First-principles data

We ran DFT (r2SCAN) on Rh4Al21 (space group Cmce) and found that its formation energy is -0.45 eV per atom.

When Ba5Bi2O2 (space group P4/mmm) is calculated with hybrid DFT (HSE06), the computed energy gap is 0.71 eV.

When InAl<sub>2</sub>B<sub>28</sub> (space group P1, #1) is calculated with DFT (r2SCAN), the elastic modulus c<sub>44</sub> is 198 GPa, the elastic modulus c<sub>55</sub> is 196 GPa, the elastic modulus c<sub>66</sub> is 173 GPa, the elastic modulus c<sub>14</sub> is -30.3 GPa, the elastic modulus c<sub>15</sub> is -37.2 GPa and the elastic modulus c<sub>16</sub> is -1.9 GPa.

We ran DFT (r2SCAN) on Co<sub>3</sub>RhGa<sub>4</sub> (space group Pmmm, #47) and found that its average volume per atom is 12.2 A^3/atom.

We ran DFT (r2SCAN) on Tl<sub>3</sub>Sc<sub>3</sub>HfS<sub>8</sub> (space group R-3m, #166) and found that its m<sub>e</sub>* in the ab plane is 0.51 m0 and its electron m* (∥ c) is 6.1 m0.

When AgNi<sub>2</sub>AsO<sub>6</sub> (space group R3, #146) is calculated with hybrid DFT (HSE06), the largest unsigned sphere-projected magnetic moment among nickel sites is 1.71 μB, the largest unsigned sphere-projected magnetic moment among silver sites is 0.67 μB and the largest unsigned sphere-projected magnetic moment among oxygen sites is 0.26 μB.

When Sr2PdAgIn4 (space group Amm2) is calculated with DFT (r2SCAN), the free-carrier plasma energy without interband screening is 4.24 eV, the smallest eigenvalue of the unscreened plasma frequency tensor is 3.95 eV, the energy of the lowest-lying plasmon is 11.06 eV, the plasmonic quality factor −ε<sub>1</sub>/ε<sub>2</sub> at 633 nm is 0.06, the α<sub>s</sub> (opaque sample) is 39 % and the T<sub>lum</sub> (film thickness 10 nm) is 24 %.

We ran r²SCAN+rVV10 on CsRb<sub>2</sub>YCl<sub>6</sub> (space group P2<sub>1</sub>/c, #14) and found that its electron effective mass m* is 3.60 m0.

We ran r²SCAN+SOC on Sr<sub>2</sub>NiTiO<sub>6</sub> (space group Fm-3m, #225) and found that its r2SCAN band gap with spin-orbit coupling is 0.54 eV.

When Co<sub>3</sub>O<sub>3</sub>(PO<sub>4</sub>) (space group R3m, #160) is calculated with r²SCAN+U, the shear modulus μ is 53.4 GPa, the tensile modulus is 144 GPa, the Poisson's ratio is 0.35, the mass density is 4.34 g/cm^3, the bulk modulus −V(∂P/∂V) is 154 GPa and the universal anisotropy is 0.85.

When Sr<sub>7</sub>Pd<sub>4</sub>O<sub>15</sub> (space group Pc, #7) is calculated with hybrid DFT (HSE06), the computed energy gap is 2.65 eV.

We ran DFT (r2SCAN) on La<sub>2</sub>PtGa<sub>7</sub> (space group P4mm, #99) and found that its Ga 4s PDOS per atom integrated over occupied states is 1.0, its barycentre of the filled part of the Ga 4s band referenced to the Fermi energy is -6.74 eV, its Ga 4p PDOS per atom integrated over occupied states is 2.0 and its barycentre of the filled part of the Ga 4p band referenced to the Fermi energy is -3.54 eV.

We ran r²SCAN+rVV10 on K<sub>4</sub>Ce<sub>3</sub>MnSe<sub>8</sub> (space group R-3m, #166) and found that its 5d-projected local density of states at the Fermi level per eV per cerium atom is 0.007, its 4f-projected local density of states at the Fermi level per eV per cerium atom is 4.74, its 3d-projected local density of states at the Fermi level per eV per manganese atom is 0.003 and its 4p-projected local density of states at the Fermi level per eV per selenium atom is 0.004.

When V<sub>2</sub>Pd<sub>9</sub>Pt (space group P4/mmm, #123) is calculated with DFT (r2SCAN), the elastic modulus c<sub>11</sub> is 245 GPa, the elastic modulus c<sub>12</sub> is 171 GPa, the elastic modulus c<sub>13</sub> is 161 GPa, the elastic modulus c<sub>33</sub> is 245 GPa, the elastic modulus c<sub>44</sub> is 101 GPa and the elastic modulus c<sub>66</sub> is 119 GPa.

We ran r²SCAN+rVV10 on CrZrTe<sub>4</sub> (space group P2/m, #10) and found that its average volume per atom is 28.6 A^3/atom.

When Sc<sub>12</sub>IrIn<sub>3</sub> (space group P4/mmm, #123) is calculated with DFT (r2SCAN), the Sc 3d PDOS per atom integrated over occupied states is 1.9, the barycentre of the filled part of the Sc 3d band referenced to the Fermi energy is -1.21 eV, the Ir 5d PDOS per atom integrated over occupied states is 8.0, the barycentre of the filled part of the Ir 5d band referenced to the Fermi energy is -2.69 eV, the In 5s PDOS per atom integrated over occupied states is 1.3 and the barycentre of the filled part of the In 5s band referenced to the Fermi energy is -5.83 eV.